Calculated properties

When a recoiling O atom in Al2O3 (corundum structure, bonded to 4 Al, 190-atom cell at 0 K) is calculated with r2SCAN molecular dynamics (remark: this method missed its lab check in oxides), the mean threshold displacement energy (for any lasting damage, over 6 random directions) is 32.0 eV and the mean threshold displacement energy (for a Frenkel pair, not necessarily of the struck atom, over 6 random directions) is 32.0 eV. We ran r2SCAN molecular dynamics on a knocked-on nitrogen atom in aluminium nitride in P6₃mc (wurtzite structure, bonded to 4 Al, 192-atom cell at 0 K) (remark: not checked against measurements) and found that its mean threshold displacement energy (for any lasting damage, over 6 random directions) is 35.9 eV, its lowest threshold displacement energy (for any lasting damage, of 12 directions tried) is 15.0 eV, its mean threshold displacement energy (for a Frenkel pair, not necessarily of the struck atom, over 6 random directions) is 35.9 eV and its lowest threshold displacement energy (for a Frenkel pair, not necessarily of the struck atom, of 12 directions tried) is 15.0 eV.